Computed values

When Ru2Si on In2AsP (110) is calculated with r²SCAN with HSE06 band edges (remark: this method failed a lab check: a barrier's change between two contacts on one III–V crystal; this method failed a lab check: a barrier's change between two nitrides or other such compounds on Si or Ge), the φBn is -0.160 eV and the φBp is 0.911 eV.
When P63/mmc Ti(0001) on P-3m1 La2O2S(0001) is calculated with r²SCAN+rVV10 with HSE06 band edges (remark: this method failed a lab check: a barrier's change between two metals on one substrate), the φBn is 0.681 eV and the φBp is 3.40 eV.
When Pm-3m SrTiO3 (100) contacted by P6_3/mmc Ru (10-10) is calculated with r²SCAN+rVV10 with HSE06 band edges (remark: this method failed a lab check: a barrier's change between two metals on one substrate), the φBn is 0.648 eV and the φBp is 2.69 eV. As measured, Ru on SrTiO3 has a Schottky barrier for electrons of 1.5 eV (film, approximate, internal photoemission).
We ran r²SCAN with HSE06 band edges on NiSb on BP(110) (remark: this method failed a lab check: a barrier's change between two contacts on one III–V crystal; this method failed a lab check: a barrier's change between two nitrides or other such compounds on Si or Ge) and found that its φBn is 1.02 eV and its φBp is 0.929 eV.
When P42/mnm TaO2(100) on Fm-3m MgO(100) is calculated with r²SCAN+rVV10 with HSE06 band edges (remark: this method failed a lab check: a barrier's change between two metals on one substrate), the φBn is 2.90 eV and the φBp is 3.79 eV.
We ran r²SCAN+rVV10 with HSE06 band edges on Fd-3m Si (111) contacted by I4_1md NbP (001) (remark: this method failed a lab check: a barrier's change between two metals on one substrate) and found that its φBn is 0.244 eV and its φBp is 0.872 eV.
When Fm-3m BaO (100) contacted by I4/mmm Gd2BiO2 (001) is calculated with r²SCAN+rVV10 with HSE06 band edges (remark: this method failed a lab check: a barrier's change between two metals on one substrate; 4f levels left out), the φBn is -0.0639 eV and the φBp is 3.29 eV.
We ran r²SCAN with HSE06 band edges on Sr on In2AsP(001) (remark: this method failed a lab check: a barrier's change between two contacts on one III–V crystal; this method failed a lab check: a barrier's change between two nitrides or other such compounds on Si or Ge) and found that its φBn is -0.585 eV and its φBp is 1.34 eV.